At the r2SCAN level, migration of the indium interstitial in bixbyite Y2O3 (#206) (charge state +3) shows a migration barrier (in all three dimensions) of 1.51 eV.
At the HSE06 level, a Zr_Sc center in ScY2N3 (#164) (remark: further charges may be stable) shows a transition level above valence band (+1/0) of 0.99 eV and a transition level below conduction band (+1/0) of 0.00 eV.
According to r2SCAN, Ru2YSi2 (001) (#139) (top layer half a plane of Y, then Si) has a surface energy of 1.63 J/m².
According to r2SCAN, the (110) surface of Sc2BC2 (I4/mmm) (ending in Sc2BC2 over Sc2BC2) has an outer atoms move out from slab middle (C) of 0.02 Å, an outer atoms move out from slab middle (Sc) of -0.08 Å and an outer atoms move out from slab middle (B) of 0.06 Å.
According to r2SCAN+rVV10, C7H6CuMo2N4O7 (102) (#2) (top layer O, then O and OH) has a moment within spheres of topmost atoms (Cu) of 0.64 μB.
At the HSE06 level, a F_O-Si_Hf pair in HfO2 (#29) (remark: some electrons of F_O–Si_Hf(-2) may be the host's own; some electrons of F_O–Si_Hf(-3) may be the host's own) shows a transition level above valence band (-2/-3) of 5.60 eV and a transition level below conduction band (-2/-3) of 0.49 eV.
According to r2SCAN, a random alloy of Zn0.943Pb0.057Se (F-43m) has a mixing energy of 22.4 meV/atom, an interaction parameter of 0.832 eV per shared site, a density of 5.39 g/cm³ and a volume above Vegard's law of -0.4 %.
At the r2SCAN level, Rh3ZrB (110) (#221) (top layer half a plane of Rh, then ZrRhB) shows a work function of 4.02 eV.
At the r2SCAN+rVV10 level, SnHgAg2Te3S (010) (#8) (top layer Te, then Ag, from the bulk band edges) shows an electron affinity of 5.25 eV.
According to r2SCAN, a Ga_Zn-Na_Zn pair in zincite (ZnO) has a lowest energy found relative to the nearest pair (charge 0, 4.56 Å apart) of 0.19 eV.
At the r2SCAN level, AlAuSm (001) (#62) (top layer Sm, then Au) shows an outer atoms move out from slab middle (Sm) of -0.12 Å.
According to r2SCAN, a neutral Zn vacancy in MgZnPdF6 (P-31c) (Zn-rich) has a unrelaxed formation energy of 8.06 eV and a change of net moment of 0.0 μB.
According to r2SCAN+rVV10 with HSE06 band edges, a Co_Bi center in Bi2Cs3Br9 (#164) (in the growth limit that most favours this defect) (remark: further charges may be stable) has a formation energy with Fermi level in mid gap of 0.75 eV.
According to r2SCAN, a dilute S solute in BiTi8O7 (Cmmm) (remark: it replaces O) has a heat of solution at saturation of 1.14 eV and a change of volume of 8.5 Å³ per solute atom.
At the HSE06 level, MnZnSiO4 (010) (#63) (top layer half a plane of O, then Zn, from the bulk band edges) shows an ionization potential of 7.62 eV.
At the r2SCAN with HSE06 band edges level, a Sr_Rb center in HfRbF5 (#64) (in the growth limit that most favours this defect) (remark: further charges may be stable) shows a formation energy with Fermi level at valence band top (charge +1) of -5.99 eV and a formation energy with Fermi level at valence band top (charge 0) of 1.32 eV.